Q: What does hybrid DFT (HSE06) give for Ba₂Zn₂SiSn (P6̄m2)?
A: The lowest optical phonon frequency at Γ (imaginary shown as negative) is 63.92 cm^-1.

Task: estimate the DFT-PBEsol result for Pd₃Si₂ (R3̄m).
Answer: DOS near EF (about ±0.2 eV) 0.474 states/eV per atom

Task: estimate the r²SCAN+D3(BJ)-ATM result for Si₂CN₄ (Aea2) (shear strain of +1.5% between the [001] and [100] directions).
Answer: static k value 6.3

Task: estimate the PET-OMat-S (machine-learned potential) result for SnSi3 (Pmmn) (-1.5% biaxial strain in the (010) plane).
Answer: V/N 23.3 A^3/atom